Simulation summary

* α-Al2O3 [R-3c], Zn on Al's site next to a vacancy of O, charge +2, spin 1/2, about C1 symmetry, nucleus: Zn with 5 O at 1.90 to 2.01 Å, part of the defect, 2.0 Å from the atom with the most spin: r2SCAN on HSE06 geometries ⁶⁷Zn electric quadrupole coupling e²qQ/h 8.34 MHz, Voronoi spin population of the atom 0.129 electrons
* InGaZnO4 [P2/m], Li on Zn's site next to Zn on Ga's site, Ga and Zn ordered in rows, charge +1, spin 3/2, about C1 symmetry, nucleus: Zn with 5 O at 1.94 to 2.20 Å, part of the defect, 5.18 Å from the atom with the most spin: PBEsol on HSE06 geometries (remark: the sign means little, as η is near 1) ⁶⁷Zn electric quadrupole coupling e²qQ/h -11.3 MHz